Simulation summary

| Formula | Space group | Case | Functional | Remark | Result |
|---|---|---|---|---|---|
| H-terminated Si(111) (one H per surface Si atom) | - | etch step (*Si)3SiH + OH(g) → (*Si)3Si• + H2O(g) (OH• taking H), cell area 1.15 nm² | r²SCAN+rVV10 | this method missed its lab check on barriers; a lower path may exist; no saddle was found; semilocal DFT tends to lower or remove radicals' barriers | activation energy Ea referenced to the path's starting point 0.00 eV; overall Ea (max. rise from any state to a later one, incl. desorption) 0.14 eV |
| monoclinic ZrO2 | P21/c | Ga on Zr's site next to Hf on Zr's site, charge -1 | DFT (r2SCAN) | such values missed their lab check | initial-state O 1s BE shift vs. pristine bulk (one atom at 1.3 Å from the defect center, lower-valued of 2 distinct environments there) -0.37 eV; O 1s BE shift vs. defect-free bulk in the initial-state approximation (single atom 1.3 Å from the defect centre, higher-valued of 2 environments at this distance) -0.27 eV; ΔEB(O 1s) w.r.t. perfect bulk (initial-state approx., 1 atom, 2.4 Å from defect center) -0.22 eV; ΔEB(O 1s) w.r.t. perfect bulk (initial-state approx., 1 atom, 2.5 Å from defect center) -0.24 eV; ΔEB(O 1s) w.r.t. perfect bulk (initial-state approx., 1 atom, 2.6 Å from defect center) -0.13 eV; ΔEB(O 1s) w.r.t. perfect bulk (initial-state approx., 1 atom, 2.7 Å from defect center) -0.31 eV |
| pre-reaction complex of the gas-phase protolysis RuCl2(CO)3 + CH3OH → Ru(CH3O)Cl(CO)3 + HCl | - | multiplicity: singlet | ωB97M-V//ωB97X-D3(BJ) | not checked against measurements | enthalpy at 298 K with respect to the infinitely separated reactants -127.7 kJ mol⁻¹ |
| gas-phase proton-transfer reaction RhCl3 + HBr → RhBrCl2 + HCl | - | - | CCSD(T)//ωB97X-D3(BJ) | the same calculation in ωB97M-V missed its lab check on transition metals' reaction enthalpies; a ground state's spin is unsure | heat of reaction ΔH at 298 K -28.6 kJ mol⁻¹ |
| amorphous mixed oxide of indium, gallium and zinc in the atomic proportions 1:3:6 | - | Zn atom (neighbours O at 1.92, 2.00 and 2.45 Å; H at 1.61 Å; nearest metal Zn at 2.75 Å; 1.61 Å from the defect) at an O vacancy with one H 2.5 Å away (charge -1; as H on metal; the missing O was bonded to 1 Ga and 2 Zn; the metals nearest to the vacant site are Zn at 1.3 Å, Ga at 1.7 Å, Ga at 2.8 Å, Zn at 2.9 Å and Zn at 3.4 Å) | DFT (r2SCAN) | such values missed their lab check; a learned potential made the glass; metals trap two of the electrons, and in HSE06 such forms are almost never as stable as charge +1 | ⁶⁷Zn quadrupole coupling constant (C_Q) 33.9 MHz; asymmetry parameter η of the electric field gradient tensor 0.58 |
| lone Ti adatom at a step of Pt(100) whose edge runs along a close-packed row | - | - | transition-state theory on r²SCAN+rVV10 | this method missed its lab check on barriers; the adatom is metastable, as it's lower once it enters or rearranges the surface | ledge-diffusion hop rate per path along the step bottom at 25 °C 0.00049 s⁻¹; ledge-diffusion hop rate per path along the step bottom at 100 °C 0.84 s⁻¹; ledge-diffusion hop rate per path along the step bottom at 250 °C 4100 s⁻¹; ledge-diffusion hop rate per path along the step bottom at 400 °C 450000 s⁻¹ |
| BP:Si (F-43m, [Si] = 2.7×10²¹ cm⁻³, 6.25% of the B sublattice) | - | periodically repeated neutral dopants, lattice constants fixed at the undoped r2SCAN values, no SOC | LAK on r²SCAN geometries | not checked against measurements | change in VBM energy due to doping, with the host atom cores as reference -0.089 eV; retained spectral weight at the valence band maximum (VBM) 99 %; Si-projected weight of the valence-band edge 2.5 %; dopant-induced CB edge shift (host-core reference) -0.220 eV; spectral weight retained by the conduction band edge 98 %; Si contribution to the conduction band minimum 5.8 % |
| WCl5* → WCl4* + Cl* on I-precovered, Si-terminated tetragonal WSi2(112) (5.6 I/nm²) | - | supercell area of 1.24 nm² | rev-vdW-DF2 | this method missed its lab check on clean surfaces' barriers; the surface itself rearranges; the layer rearranges into a higher form than its reference, and a lower one may exist; the layer has a lower arrangement that the search missed; may include a further rebuilding of the surface | activation barrier relative to the adsorbed reactant 0.24 eV |
| Σ3 (110) twist grain boundary in fcc Au | - | - | DFT (r2SCAN) | - | largest cavity radius, center to nearest nucleus 2.22 Å |
| 4H-silicon carbide | P6_3mc | Si_C–N_i complex, 4H polytype, charge +1, C1 symmetry, atom: the defect's N, with 3 Si as neighbours | DFT (r2SCAN) | - | largest wavenumber from the one-atom partial Hessian (rest of the lattice frozen) 1029 1/cm; Einstein wavenumber along the intermediate principal axis (all other atoms fixed) 757 1/cm; Einstein wavenumber along the softest principal axis (all other atoms fixed) 346 1/cm |
| amorphous-phase In2O3 | - | In atom (with a share of the trapped electrons; neighbours O at 2.06, 2.15, 2.28 and 2.52 Å; nearest metal In at 2.83 Å; 3.98 Å from the defect) at interstitial H (charge -1; as a hydroxyl; nearest metals In at 2.6 Å, In at 2.7 Å, In at 2.9 Å, In at 3.2 Å and In at 3.2 Å) | r²SCAN ΔSCF | not checked against measurements; a learned potential made the glass; metals trap two of the electrons, and in HSE06 such forms are almost never as stable as charge +1; includes a lasting rearrangement of the glass; without the cell's charged background, about 0.2 eV higher per unit of positive charge | In 3d core-level binding energy shift relative to the In average in the defect-free film -0.08 eV |
| HfO2 (amorphous, 6.7 surface OH per nm²) | - | surface O atom (bonded to 3 Hf, and to Hf of the adsorbate; 2.7 Å below the adsorbate-free surface's top heavy atom) beside the adsorbed product of the step O-Hf(NEtMe)3* + H2O → O-Hf(NEtMe)2(OH)* + HNEtMe (earlier: Hf(NEtMe)4 binds at O-H and loses NEtMe as HNEtMe), at a coverage of 0.84/nm² | r²SCAN on r²SCAN+rVV10 geometries | one small patch, and a learned potential made the glass; the product may have lower forms | initial-state Bader charge of O (no core hole) -1.35 e; QTAIM charge of O in the presence of the core hole, including the hole's charge -0.82 e |
| splitting of chemisorbed Al(C2H5) into a aluminum adatom and adsorbed C2H5 on RuAl(110) with a mixed aluminum/ruthenium termination | - | - | harmonic transition-state theory on r²SCAN+rVV10//rev-vdW-DF2 | the same calculation in rev-vdW-DF2 missed its lab check on barriers; the slab's lower magnetic state isn't used | log10(k1/s⁻¹), forward step, T = 200 °C 2.7; log10(k1/s⁻¹), forward step, T = 300 °C 4.3; log10(k1/s⁻¹), forward step, T = 400 °C 5.5; log10(k_rev/s⁻¹) at 300 °C, per site at unit coverages 5.8 |
| amorphous organosilicate dielectric (SiCOH) with a CH2 bridge fraction of 0.25 (model composition Si32C16O48H32) | - | reaction Si-O + CH3OH → Si-OCH3 + H-O of one molecule with one Si-O bond, one site chosen for a low-lying TS, d(Si–O) = 1.63 Å, ∠Si–O–Si = 134°, 4 O on the attacked Si, 2 Si on the leaving O | r²SCAN on r²SCAN+rVV10 geometries | barely checked against measurements; the glass is a bond-switching model; probably about 0.2 eV too low, to judge by coupled cluster on molecules | energy of the transition state with respect to the separated reactants (free molecule and glass) 1.12 eV; ETS − E(lowest state of the molecule beside the bond) 1.37 eV |
| an O vacancy near the interface of nitrided SiO2 on the polar faces of 4H-SiC | - | 0.4 Å into the amorphous SiO2 from interface 1, the Si face, (0001), of 4H-SiC against nitrided SiO2, total charge 0, reaction: Si-Si + NH3 → Si-NH2 + H-Si | HISS | one path at one site in one model; an end point may not be fully relaxed; may include a change elsewhere in the stack; the path dips below its start; not checked against measurements | relative energy of the initial state (zero: separated neutral site and NH3 gas molecule) 0.21 eV |
| amorphous SiO2 with 4.1 F per nm² | - | etch step (*O)SiF3 + HF(g) + HF(g) → *OH + HF(g) + SiF4(g) (HF breaking the last Si-O back bond, with a second HF as the proton's relay; once the site has reacted with 2 HF), at the Si that starts bonded to F at 1.56, F at 1.57, F at 1.57 and O at 1.60 Å, whose 1.60 Å bond breaks, 1.45 nm² cell | r²SCAN+rVV10 | not checked against measurements; one patch of a glass that a learned potential made; one site of one small amorphous model; the surface is metastable, as it has a lower form | ΔE_ads of the co-adsorbed reactant pair (negative if favorable) -1.03 eV; ΔE (separated reactants → separated products) -0.04 eV; E(adsorbed products) − E(separated reactants) -0.72 eV; combined desorption energy of the two volatile products 0.69 eV |
| HCHO(ads) → CH2(ads) + O(ads) on acetylacetonate-covered Ru(0001) (2.5 ligands/nm²) | - | 1.59 nm² cell, acac: acetylacetonate | RPBE//rev-vdW-DF2 | not checked against measurements | ΔEr (each adsorbed species calculated separately) -1.01 eV |
| cubic boron nitride | - | Be_B–Vac_N complex, charge -1, spin 1/2, about Cs symmetry, nucleus: N with 4 B at 1.54 to 1.57 Å, 4.08 Å from the atom with the most spin, mean of 2 alike | DD-PBE0 on HSE06 geometries | - | isotropic ¹⁴N hfcc 9.96 MHz; ¹⁴N anisotropic hyperfine constant b (A∥ = a + 2b) 1.11 MHz; ¹⁴N quadrupole coupling constant e²qQ/h 0.23 MHz; spin density integrated over the atom's Voronoi cell 0.021 electrons |
| aqueous conversion of [Sc(H3SiO4)(OH)(H2O)4]⁺ (octahedral, singlet, ligand bound by 1 O, protonated at O ×3) to [Sc(H3SiO4)(OH)(H2O)5]⁺ (capped octahedral, singlet, ligand bound by 1 O, protonated at O ×3) | - | balanced by liquid water; ligand, in any protonation state: silicate | ωB97M-V/SMD//B3LYP-D4 with 12 explicit outer waters and a learned potential's vibrations | not checked against measurements; unsure by about 10 kJ/mol | Gibbs energy change under standard-state conditions at 25 °C 17.0 kJ mol⁻¹ |
| aluminum nitride | - | point defect Ru_Al, charge 0, spin 1/2, about C1 symmetry, nucleus: N with 3 Al at 1.84 to 1.88 Å and 1 Ru at 2.02 Å, 2.02 Å from the atom with the most spin, the higher in isotropic coupling's size of 2 such | hybrid DFT (HSE06) | - | ¹⁴N A-tensor eigenvalue of smallest magnitude 4.66 MHz; ¹⁴N principal hyperfine coupling constant (middle by magnitude) 6.13 MHz; ¹⁴N HFC tensor principal value of greatest magnitude 18.9 MHz; core polarisation term of the ¹⁴N isotropic HFCC -2.73 MHz |
| Mo(110) with no preadsorbed species | - | band of the symmetric Mo-C stretch of CH bonded to two C and two Mo (mixed with the Mo-C stretch of CH bonded to two C and Mo; skeletal bend at CH bonded to two C and two Mo; one mode per cell) at the reacting site before the step C5H5* → C5H4* + H* (earlier: Cp is adsorbed alone), 1.1 nm² surface cell | rev-vdW-DF2 | such values missed their lab check in r2SCAN+rVV10 | harmonic vibrational frequency 350 1/cm |
| Ga at the Si site near the Si3N4-on-GaN polar-face interfaces | - | amorphous Si3N4 on GaN(0001) (Ga face), interface no. 1, 4.0 Å from the interface into the Si3N4, site with 4 N nearest neighbours | hybrid DFT (HSE06) | one site in one model; shallow levels aren't counted; its rebonding leaves an atom further out short of a bond | most stable defect charge state with the Fermi energy at the valence-band maximum of GaN 1 e; stable charge state for the Fermi level at the GaN conduction band minimum -1 e |
| hydroxylated α-Al2O3(0001) surface with 15.3 bridging OH groups per nm² | - | band of the C-C stretch of CH2 bonded to C and Si (mixed with the rock of CH3 bonded to C; the higher in wavenumber of 2 such; one mode per cell) at the reacting site after the step O-H* + Si(nPr)Cl3 → O-Si(nPr)Cl2* + HCl, 1.4 nm² surface cell | r²SCAN+rVV10 | not checked against measurements; the product may have lower forms | infrared intensity I⊥ (per cell, field perpendicular to the surface plane) 0.9 km/mol |
| amorphous-phase Ga2O3 | - | O atom (bonded to 3 Ga; 3.64 Å from the defect) at interstitial H (charge -1; as H on metal; nearest metals Ga at 1.7 Å, Ga at 1.8 Å, Ga at 2.6 Å, Ga at 2.9 Å and Ga at 3.2 Å) | HSE06 on r²SCAN geometries | such values missed their lab check; a learned potential made the glass; usually not the lowest form at this charge | nuclear quadrupole coupling constant C_Q of ¹⁷O 3.46 MHz |